Calculated properties

formula  system  method  remark  result
otherwise H-covered Si(110)  those unreacted Si-H bonds that were held in place (8 per cell) around the step Ge2H6(g) → GeH3* + GeH3* (at two bonded surface atoms (bare Ge and bare Ge)), 1.3 nm² cell  finite-field PBEsol  not checked against measurements; the product may have lower forms; each bond is taken as a local mode  post-reaction IR intensity summed over their stretching modes, with the field perpendicular to the surface 39 km/mol
β-Si3N4(10-10) with 4.5 NH2 and 4.5 NH per nm²  those unreacted N-H bonds that were held in place (1 per cell) around the step N-H* + HfCl4 → N-HfCl3* + HCl, 1.3 nm² cell  finite-field PBEsol  not checked against measurements; the product may have lower forms; each bond is taken as a local mode  post-reaction IR intensity summed over their stretching modes, with the field perpendicular to the surface 3 km/mol
hydroxylated m-HfO2(-111) with 2.3 terminal and 2.3 bridging OH groups per nm²  those unreacted O-H bonds that were held in place (4 per cell) around the step OH* + CF3COOH → O2CCF3* + H2O, 1.3 nm² cell  finite-field PBEsol  not checked against measurements; each bond is taken as a local mode  total IR intensity of their stretching modes before the reaction step (electric field normal to the surface) 104 km/mol
OH-terminated α-cristobalite SiO2(101) with 4.9 single Si-OH groups per nm²  those unreacted O-H bonds that were held in place (5 per cell) around the step O-H* + Hf(OEt)4 → O-Hf(OEt)3* + EtOH, 1.6 nm² cell  finite-field PBEsol  not checked against measurements; the product may have lower forms; each bond is taken as a local mode  post-reaction IR intensity summed over their stretching modes, with the field perpendicular to the surface 32 km/mol
hydroxyl-terminated α-Al2O3(0001) (15.3 μ-OH/nm²)  those unreacted O-H bonds that were held in place (16 per cell) around the step O-H* + Ru(EtCp)2 → O-Ru(EtCp)* + EtCpH, 1.4 nm² cell  finite-field PBEsol  not checked against measurements; the product may have lower forms; each bond is taken as a local mode  post-reaction IR intensity summed over their stretching modes, with the field perpendicular to the surface 105 km/mol
4H-SiC(11-20) surface with all other sites capped by H  those unreacted C-H bonds that were held in place (7 per cell) around the step SiH4(g) → SiH3* + H* (at two bonded surface atoms (bare Si and bare C)), 1.1 nm² cell  finite-field PBEsol  not checked against measurements; the product may have lower forms; each bond is taken as a local mode  post-reaction IR intensity summed over their stretching modes, with the field perpendicular to the surface 1 km/mol